* c-boron nitride, complex of beryllium replacing boron and the hydrogen interstitial, in the q = 0 charge state: r²SCAN (remark: such values missed their lab check, which had only other elements) boron 1s initial-state chemical shift in binding energy, referenced to the perfect lattice and averaged over the 2 atoms in the lower-valued of 2 distinct sets lying 2.4 Å from the centre of the defect 0.01 eV, mean B 1s BE shift vs. defect-free bulk in the initial-state approximation (2 atoms 2.4 Å from the defect centre, higher-valued of 2 groups at this distance) 0.16 eV, initial-state B 1s core-level shift ΔE_B with respect to the perfect crystal for the atom at 2.5 Å from the defect centre 0.37 eV, initial-state B 1s core-level shift ΔE_B with respect to the perfect crystal for the atom at 2.7 Å from the defect centre 0.08 eV, initial-state B 1s core-level shift ΔE_B with respect to the perfect crystal for the atom at 2.8 Å from the defect centre -0.13 eV, initial-state B 1s core-level binding-energy shift relative to the perfect crystal, averaged over 2 atoms 2.9 Å from the defect center -0.04 eV